With r2SCAN, we obtain for the Zr_Si–C_Si pair in alpha-quartz SiO2 (P3221) (defect charge of 0) (remark: such values missed their lab check) a Si 2p initial-state CLS (binding-energy scale, perfect-crystal reference) of one atom at a distance of 4.1 Å from the defect centre of -0.17 eV and a Si 2p initial-state CLS (binding-energy scale, perfect-crystal reference) of one atom at a distance of 4.7 Å from the defect centre of -0.20 eV.
With r2SCAN, we obtain for hydrogen substituting for oxygen (H_O) in a-InGaZnO4 at a low density of 5.53 g/cm³ (Zn–H–Zn bridge in charge state -1, bonds of 1.59 and 1.94 Å, min. H···O separation 2.79 Å) (remark: a learned potential made the glass; this method's wavenumbers just missed their lab check) a wavenumber of the stiffest harmonic H mode of 1569 cm-1 and a net Bader charge of H of -0.40 e.